compound, symmetry, system, theory, remark, workfunction [eV]
B3N2As(100) slab, "I-4m2, No. 119", t_film = 8.5 Å, HLE16, doubtful, 5.09
Mn2CoSb, F-43m, "(110) surface, 6.3 Å film", HSE06, doubtful, 4.05
Ag3Cu2(101) slab, "P4/mmm, No. 123", t_film = 11.1 Å, mBEEF, -, 4.24
CrNi4(110) slab, "I4/m, No. 87", t_film = 11.7 Å, PBEsol, -, 4.61
Sc3RhCo2Ge3(010) slab, "Amm2, No. 38", t_film = 16.6 Å, r2SCAN+rVV10, -, 3.76
ZrCuAl(10-10) slab, "P-62m, No. 189", t_film = 22.7 Å, r2SCAN+D3(BJ)-ATM, -, 3.56
InSn(110) slab, "I41/amd, No. 141", t_film = 5.1 Å, BEEF-vdW, -, 4.26
Ta2CS2, -, sheet, r2SCAN+SOC, -, 5.48
Sc3Rh2Ag(110) slab, "P4/mmm, No. 123", t_film = 6.8 Å, r2SCAN, -, 3.81
HfTa3C2As2(11-20) slab, "P3m1, No. 156", t_film = 5.0 Å, r2SCAN+SOC, -, 4.23
InSbSe2(11-20) slab, "R-3m, No. 166", t_film = 18.7 Å, LDA, -, 4.38
V5RhPt4(110) slab, "P4/mmm, No. 123", t_film = 3.8 Å, PBEsol, -, 4.71
LaY4As5(100) slab, "C2/m, No. 12", t_film = 11.9 Å, PBEsol, -, 3.94
ordered Ba0.75Sr0.25(100) slab, "C2/m, No. 12", t_film = 15.3 Å, PBEsol, -, 2.40
Ti3TaNb2Ru6, P-3m1, "(10-10) surface, 7.6 Å film", r2SCAN, -, 3.79
Ti2VMo2, -, "(0001)-oriented film, slab thickness of about 14 Å, surface indexed in the ordered cell", LDA, -, 3.78